Cd1 Mg1 O2 [P3m1]; r2SCAN; mean electron mass 0.25 m_e